DFT results

Q: What does rev-vdW-DF2 give for monoclinic Mo2ReS4Se2 (Cm)?
A: The ΔEf is -0.71 eV/atom.

Q: What does PBEsol give for a (100)-oriented surface of tetragonal Pd5Ni2 (I4/mmm) (film 5.4 angstroms in thickness)?
A: The density of states within about 0.2 eV of the Fermi energy is 1.855 states/eV per atom, the near-EF spin polarization is -38.91 % and the maximum atom-resolved spin moment is 0.911 μ_B.